Calculated properties

The reaction SiCl2(g) → SiCl2* (addition to dangling bonds; the Si atom bridges the two sites) at two neighbouring atoms of a step's edge (bare C and bare C) on stepped (0001) surface of 4H-SiC (bilayer step height), all other surface sites capped by H (2.62 nm² cell) was studied in r2SCAN+rVV10 (remark: other bonds change too), where its interatomic distance of the shorter of the two new Si-C bonds after the reaction equals 1.96 Å and its R_Si–C (product, longer of two bonds formed) equals 2.08 Å.